DFT results

Q: What does r2SCAN give for Fr3(B12H12)Cl in R-3m?
A: The energy above hull is 0.0 meV/atom, the density is 3.66 g/cm³ and the formation energy with spin-orbit coupling is -0.548 eV/atom.

Task: estimate the r2SCAN+rVV10 result for MnTi2S6 in No. 164.
Answer: mean field temperature 226 K and Curie Weiss temperature 224 K

Q: What does r2SCAN give for YMgZr2 in No. 99?
A: The volume is 25.3 Å³ per atom.

Task: estimate the r2SCAN result for Mn2PtAu4 in No. 12.
Answer: site moments (Mn) 4.21 μB and site moments (Pt) 0.16 μB